Calculated properties

r2SCAN meta-GGA gives the zirconium titanium oxide Zr3TiO8 in I-42m, no. 121 a static dielectric constant κ of 38.4.

HSE06 hybrid DFT gives Mg2TiO4 in P4122 a static dielectric constant κ of 14.5. Experiment gives Mg2TiO4 (phase not stated) a static permittivity of 14 (ceramic, approximate value).

r2SCAN, with HSE06's ε∞ predicts that M-type gadolinium orthotantalate has a static dielectric constant κ of 19.4.

r2SCAN+U, with HSE06's ε∞ gives the barium copper oxide BaCu3O4 in Cmmm, no. 65 a static dielectric constant κ of 9.3.

r2SCAN+rVV10 predicts that Ba3SnP3 in P21/c has a static dielectric constant κ of 25.4.

r2SCAN meta-GGA predicts that Ca5Ga6O14 in Cmc21 has a static dielectric constant κ of 10.5.

HSE06 hybrid DFT gives epsilon-Ag2V4O11 in C2/m a static dielectric constant κ of 77.9.

r2SCAN meta-GGA gives the actinium niobium oxide AcNbO4 in I41/a, no. 88 a static dielectric constant κ of 14.4.